We ran r2SCAN meta-GGA on the (21-30) surface of MgAu2Ga (P63/mmc) and found that its vacuum work function is 4.3 eV.
When orthorhombic Pt2Ge3 (Pnma, No. 62) is calculated with r²SCAN+rVV10, the ρ is 11.59 g/cm³, the energy relative to competing phases is -21 meV/atom, the cohesive energy (E_coh) is 5.28 eV/atom and the N(EF) is 0.21 per eV per atom.
When the (100) surface plane of A15 IrTi3 (Pm-3n, No. 223) is calculated with r2SCAN meta-GGA, the vacuum work function is 3.8 eV.
We ran r2SCAN meta-GGA on hexagonal Al6Ta18C13 (P-62m, No. 189) (treated as non-magnetic) and found that its volume is 13 Å^3/atom.
When the (100) surface plane of monoclinic NbKOI4 (C2, No. 5) is calculated with band alignment in G0W0 (on r²SCAN's bands), the ionisation energy of the most stable surface (G₀W₀) is 7.24 eV and the EA (G0W0) is 5.36 eV.
When orthorhombic BeCdSe2 (Pna21, No. 33) is calculated with G0W0@r²SCAN (with r²SCAN's spin-orbit coupling added), the smallest direct bandgap in single-shot GW (G₀W₀) with spin–orbit effects is 3.19 eV and the calculated energy difference between the lowest direct and fundamental quasiparticle gaps (G₀W₀ including spin–orbit coupling) is 0.00 eV.
We ran r²SCAN+rVV10 on tetragonal Rb3Br2Cl (P4/mmm, No. 123) and found that its ρ is 3.86 g/cm³, its energy relative to competing phases is 5 meV/atom and its cohesive energy (E_coh) is 3.21 eV/atom.
We ran r2SCAN meta-GGA on orthorhombic CuPS (Pnma, No. 62) and found that its formation enthalpy is -0.3 eV/atom.